Q: What does PET-OMat-S (machine-learned potential) give for a (112̄0)-oriented surface of trigonal SrZn₂Sb₂ (space group P3̄m1) (slab thickness = 4.6 Å)?
A: The surface energy is 0.34 J/m².

Q: What does PET-MAD-S 1.6 (machine-learned potential) give for the (010) surface of Sc3AlN4 (space group P21/m) (6.2 Å film)?
A: The surface energy is 2.68 J/m².